| Formula | Symmetry | System | Theory | Result |
|---|---|---|---|---|
| LiGe6(BF4)N6F6 | P-3 | (0001) surface | r2SCAN+rVV10 | semilocal IP 10.91 eV; electron affinity E_ea calculated with a semilocal XC functional 10.00 eV |
| ReCaKO5 | #63 | - | r2SCAN | V/N 15.6 A^3/atom |
| Bi2SnSr | #123 | - | r2SCAN+rVV10 | shear modulus 13 GPa; Young's modulus (Y) 35 GPa |
| AlBeScSiC3 | #186 | - | HSE06 | computed minimum direct energy gap 2.08 eV |
| Li2CaMgAl2N4 | Pc | - | r2SCAN | theoretical density 2.93 g cm⁻³; energy relative to competing phases 42 meV atom⁻¹; cohesive energy per atom 4.47 eV/atom |
| inverse spinel nickel aluminate | #91 | double counting: following, kelvin: 600 | r2SCAN+DMFT at 600 K, paramagnetic | largest long-lived local moment along one axis in paramagnetic DMFT 1.88 Bohr magnetons; largest equal-time local moment ⟨m_z²⟩^(1/2) from dynamical mean-field theory (DMFT) 1.91 Bohr magnetons |
| Fe5Nd3O12 | #230 | ion: H, by: interstitial, directions: 3 | r2SCAN+U (on a learned potential's structures, which DFT didn't relax again where its forces were small, with any size correction from that potential's own relaxations) | 3D migration barrier of interstitial H 0.49 eV |
| IrCoSi | #62 | - | r2SCAN | V/N 12.0 A^3/atom |
| Re3CrN2 | #38 | compare: mixture | PBEsol | volume V from the PBE functional revised for solids (PBEsol) 10.72 A^3/atom; E_form at the PBEsol level -0.313 eV/atom; maximum local magnetic moment (PBEsol) 0.00 Bohr magnetons |
| lithium nitrate (LiNO3) | #212 | (110)-oriented surface | r2SCAN+rVV10 | ionization potential 7.02 eV |
| Cr2Ti3Si3 | #63 | - | r2SCAN | shear modulus 75 GPa; Young's modulus (Y) 189 GPa |
| SnCd4Ge3N8 | #1 | - | r2SCAN | heat of formation -0.04 eV/atom |